compound & case & method & remark & result \\
\hline
baddeleyite-type HfO2 & W substituting for Hf next to Zr substituting for Hf, q = 0, S = 1, approximate C1 symmetry & PBEsol on HSE06 geometries & - & integrated spin density summed over all Hf sites 0.10 electrons; integrated spin density summed over all O sites 0.50 electrons; integrated spin density summed over all W sites 1.38 electrons; integrated spin density summed over all Zr sites 0.03 electrons \\
hafnon (HfSiO4) & P substituting for Si next to Y substituting for Hf, spin-1/2 center with charge -1 and roughly C1 symmetry & DFT-HSE06 & this charge is never the stable one & integrated spin density summed over all Hf sites 0.03 electrons; integrated spin density summed over all O sites 0.47 electrons; integrated spin density summed over all P sites 0.48 electrons; integrated spin density summed over all Si sites 0.01 electrons; integrated spin density summed over all Y sites 0.00 electrons \\